Simulation summary

crystal  case  theory  remark  ²⁹Si principal hyperfine coupling constant (smallest in magnitude) [MHz]  intermediate-magnitude principal value of the ²⁹Si hyperfine tensor [MHz]  largest-magnitude principal value of the ²⁹Si hyperfine tensor [MHz]
Si-I  Fe_i-Ge_Si pair, charge +1, spin 3/2, about Cs symmetry, nucleus: Si with 4 Si at 2.36 to 2.43 Å and 1 Fe at 2.68 Å, 2.68 Å from the atom with the most spin  HSE06  the isotropic part lacks core polarization  -4.14  -4.73  -8.25